Calculated properties

[r2SCAN meta-GGA] rhombohedral Rh2BiRbO6 (R-3): electronic permittivity by r2SCAN = 6.91
[r2SCAN meta-GGA] α-hafnium nitride iodide: electronic permittivity by r2SCAN = 5.69
[r2SCAN meta-GGA] PbFCl-type lanthanum oxychloride: electronic permittivity by r2SCAN = 4.04
[r2SCAN meta-GGA] alpha-magnesium chloride (R-3m): electronic permittivity by r2SCAN = 2.55